Within r2SCAN+rVV10, the band of the Zn-O stretch of OH bonded to Zn (mixed with the Zn-O stretch of O bonded to Si and Zn; one mode per cell) at the reacting site before the step Zn-O-H* + HfCl4 → Zn-O-HfCl3* + HCl (earlier: ZnMe2 binds at O-H and loses Me as CH4, then H2O replaces the grafted group's Me with OH, releasing CH4) on alpha-cristobalite SiO₂ (101) surface carrying 4.9 × 10¹⁴ single silanols/cm² (1.6 nm² supercell) (remark: less sure, as it couples to atoms that were held) is found to have a fraction of the band's vibrational character from the assigned motion of 55 %.